Computed values

Task: estimate the r²SCAN with HSE06 band edges result for Pd on a Si(111) substrate.
Answer: electron barrier height 0.625 eV and hole barrier height 0.494 eV
In the lab, Pd on Si shows a Schottky barrier for electrons of 0.71 eV ((111) face, n-type, not corrected for image-force lowering, internal photoemission yield) and a Schottky barrier for holes of 0.38 eV (p-type).

Q: What does r²SCAN+rVV10 with HSE06 band edges give for β-CdUO4(010) with a fcc Cu(100) overlayer (remark: this method failed a lab check: a barrier's change between two metals on one substrate)?
A: The electron barrier height is 0.794 eV and the hole barrier height is 2.71 eV.

Q: What does r²SCAN+rVV10 with HSE06 band edges give for tetragonal ZnF2(101) with a tetragonal TiSb2(112) overlayer (remark: this method failed a lab check: a barrier's change between two metals on one substrate)?
A: The electron barrier height is 1.31 eV and the hole barrier height is 4.84 eV.

Q: What does r²SCAN+rVV10 with HSE06 band edges give for Pnma Cr3C(001) on P41212 SiO2(100) (remark: this method failed a lab check: a barrier's change between two metals on one substrate)?
A: The electron barrier height is 2.43 eV and the hole barrier height is 5.13 eV.

Task: estimate the r²SCAN with hybrid band edges result for amorphous Sr0.8Hf0.2O1.2 on a 4H-SiC substrate (remark: a learned potential made the glass; this method failed a lab check: barrier for electrons).
Answer: conduction-band offset ΔE_c (barrier for electrons) -0.286 eV

Task: estimate the r²SCAN with HSE06 band edges result for TiAl on an AlP(110) substrate (remark: this method failed a lab check: a barrier's change between two contacts on one III–V crystal; this method failed a lab check: a barrier's change between two nitrides or other such compounds on Si or Ge).
Answer: electron barrier height 0.451 eV and hole barrier height 1.81 eV

Q: What does r²SCAN+rVV10 with HSE06 band edges give for tetragonal InGaSb2(100) [zincblende (110)] with an AlB2-type YSi2(11-20) overlayer, lattice match 3 (remark: this method failed a lab check: a barrier's change between two metals on one substrate)?
A: The electron barrier height is 0.0455 eV and the hole barrier height is 0.0670 eV.

Task: estimate the r²SCAN+rVV10 with HSE06 band edges result for Pmmn TaNi3(010) on F-43m ZrCoBi(110) (remark: this method failed a lab check: a barrier's change between two metals on one substrate).
Answer: electron barrier height 0.669 eV and hole barrier height 0.626 eV

Q: What does r²SCAN+rVV10 with HSE06 band edges give for corundum-type Al2O3(0001) covered by Ag(001)?
A: The electron barrier height is 4.95 eV.
In the lab, Ag on Al2O3 shows a Schottky barrier for electrons of 2.71 eV (film, 77 K, 2.5 nm thermally grown AlOx tunnel barrier, Fowler-Nordheim tunnelling onset).

Task: estimate the r²SCAN+rVV10 with HSE06 band edges result for orthorhombic Bi2SiO5(100) with a fcc Cu(100) overlayer (remark: this method failed a lab check: a barrier's change between two metals on one substrate).
Answer: electron barrier height 0.936 eV and hole barrier height 2.80 eV

Q: What does r²SCAN+rVV10 with HSE06 band edges give for orthorhombic LaYO3(001) with a tetragonal WSi2(101) overlayer (remark: this method failed a lab check: a barrier's change between two metals on one substrate)?
A: The electron barrier height is 2.74 eV and the hole barrier height is 3.62 eV.

Q: What does r²SCAN+rVV10 with HSE06 band edges give for rhombohedral NaLuS2(0001) with a fcc Ac(111) overlayer, lattice match 2 (remark: this method failed a lab check: a barrier's change between two metals on one substrate)?
A: The electron barrier height is 0.294 eV and the hole barrier height is 2.95 eV.

Q: What does r²SCAN+rVV10 with HSE06 band edges give for Pm-3m LaPb3(110) on P63mc AlN(11-20) (remark: this method failed a lab check: a barrier's change between two metals on one substrate)?
A: The electron barrier height is 2.53 eV and the hole barrier height is 3.11 eV.

Task: estimate the r²SCAN+rVV10 with HSE06 band edges result for GaPO4(01−12) covered by Rh(111).
Answer: electron barrier height 2.49 eV

Q: What does r²SCAN+rVV10 with HSE06 band edges give for trigonal Pr2O2S(0001) with a tetragonal MoSi2(110) overlayer, lattice match 4 (remark: this method failed a lab check: a barrier's change between two metals on one substrate; 4f levels left out)?
A: The electron barrier height is 1.15 eV and the hole barrier height is 2.73 eV.

Task: estimate the r²SCAN+rVV10 with HSE06 band edges result for P63/mmc Zr(0001) on P-3m1 BaMg2As2(0001) (remark: this method failed a lab check: a barrier's change between two metals on one substrate).
Answer: electron barrier height 0.0678 eV and hole barrier height 1.51 eV

Q: What does r²SCAN+rVV10 with HSE06 band edges give for Pm-3m TiRe(100) on P-4m2 AlInP2(100) [zincblende (110)] (remark: this method failed a lab check: a barrier's change between two metals on one substrate)?
A: The electron barrier height is 1.13 eV and the hole barrier height is 1.06 eV.

Task: estimate the r²SCAN with HSE06 band edges result for IrSi on a Si(110) substrate.
Answer: electron barrier height 0.652 eV and hole barrier height 0.467 eV
In experiments on IrSi on Si, the Schottky barrier for electrons is 0.93 eV (n-type) and the Schottky barrier for holes is 0.15 eV (p-type).

Task: estimate the r²SCAN+rVV10 with HSE06 band edges result for monoclinic HfO2(10-1) with a cubic BaMoO3(110) overlayer, lattice match 2 (remark: this method failed a lab check: a barrier's change between two metals on one substrate).
Answer: electron barrier height 1.14 eV and hole barrier height 4.53 eV

Task: estimate the r²SCAN with HSE06 band edges result for Au on AlAs(001) (remark: this method failed a lab check: a barrier's change between two contacts on one III–V crystal; this method failed a lab check: a barrier's change between two nitrides or other such compounds on Si or Ge).
Answer: electron barrier height 1.13 eV and hole barrier height 0.867 eV
Experimentally, Au on AlAs has a Schottky barrier for electrons of 1.2 eV (300 K, n-type) and a Schottky barrier for holes of 0.96 eV (Fermi level above valence maximum at interface, from Schottky barrier data).

Q: What does r²SCAN+rVV10 with HSE06 band edges give for P63/mmc Ti2AlC(0001) on F-43m InP(110), fit 3 (remark: this method failed a lab check: a barrier's change between two metals on one substrate)?
A: The electron barrier height is 0.135 eV and the hole barrier height is 1.25 eV.

Task: estimate the r²SCAN+rVV10 with HSE06 band edges result for hexagonal AgCoO2(10-10) with a cubic CoAl(110) overlayer (remark: this method failed a lab check: a barrier's change between two metals on one substrate).
Answer: electron barrier height 1.26 eV and hole barrier height 1.53 eV

Q: What does r²SCAN+rVV10 with HSE06 band edges give for Fm-3m Au(111) on I41/amd TbPO4(110) (remark: this method failed a lab check: a barrier's change between two metals on one substrate; 4f levels left out)?
A: The electron barrier height is 3.97 eV and the hole barrier height is 3.94 eV.

Q: What does r²SCAN with HSE06 band edges give for Y on a BAs(110) substrate (remark: this method failed a lab check: a barrier's change between two contacts on one III–V crystal; this method failed a lab check: a barrier's change between two nitrides or other such compounds on Si or Ge)?
A: The electron barrier height is 1.52 eV and the hole barrier height is 0.245 eV.